Within r²SCAN, a platinum dopant on a palladium site (site 3 of 3) in Pd5Zn6 (C2/m) (1/15 substitution) is found to have a substitution energy of -0.12 eV. Within HSE06, a neutral vacant phosphorus site (next to 4 Al) in Al2InN2P (Cm) (36-atom cell, chemical potentials of the pure elements) (remark: doubtful: it includes the strain energy of another functional's geometry) is found to have a formation energy of 3.44 eV. ordered InP0.5As0.25Sb0.25 (P-4m2) was studied in HSE06, where its lattice constant a equals 4.321 Å and its lattice constant c equals 12.23 Å. The (10-10) surface of Y3Cu2In3 (P-62m) (19.4 Å film) was studied in r²SCAN, where its work function equals 3.44 eV. Within PET-MAD-S 1.6 (machine-learned potential), InGa3BNP4 (Cm) is found to have a formation energy of -0.29 eV per atom. A neutral interstitial hydrogen atom in AgF6KZr (P312) (27-atom cell, chemical potentials of the pure elements) was studied in GGA-PBEsol, where its formation energy equals 0.89 eV. Within r2SCAN+D4, a carbon dopant on a nitrogen site (site 1 of 2) in Al4N3P (Cmc2_1) (1/18 substitution) is found to have a net spin moment of the cell of 1 μB and a largest spin moment on one atom of 0.361 μB. The (010) facet of nickel metavanadate (Amm2) (t_film = 10.7 Å) was studied in GGA-PBEsol, where its largest spin moment on one atom equals 1.514 μB. A (001)-oriented film of Au2Ni4Sn7 (thickness: approx. 8 Å, indexing: ordered cell, substitution: Si for outermost Sn) was studied in OFR2, where its work function equals 4.71 eV. The (010) facet of Pd2Sr2Zn3 (C2/m) (t_film = 10.3 Å) was studied in LDA, where its density of states within about 0.2 eV of the Fermi level equals 0.422 states/eV per atom. Within HSE06, ordered CuCNSe0.25S0.75 (Cm) is found to have an energy of mixing from CuCNS and CuCNSe in the P63mc structure of 2.396 meV/atom. Sb substituting for P (3-fold site) in Mg2LaZnP3 (P63/mmc) (1 in 18) was studied in HSE06, where its substitution energy equals 0.91 eV. Within BEEF-vdW, a bismuth dopant on an antimony site in permingeatite (Cu3SbSe4) (1/4 substitution) is found to have a substitution energy of 0.01 eV. Ag4TiV2 (I4mm) was studied in PBEsol+DMFT, where its calculated band gap equals 0.00 eV. Within HSE06, a neutral vacant gallium site in Co2GaY2 (P4/mbm) (supercell size: 30 atoms) is found to have a density of states within about 0.4 eV of the Fermi level of 0.489 states/eV per atom, a spin polarisation near the Fermi level of -11.40 %, a net spin moment of the cell of 13.84 μB and a largest spin moment on one atom of 1.808 μB. Within LDA, a neutral Te vacancy (site 1 of 4) in CdZn5Te6 (R3) (24-atom cell, from the pure elements) (remark: doubtful: it includes the strain energy of another functional's geometry) is found to have a formation energy of 3.08 eV.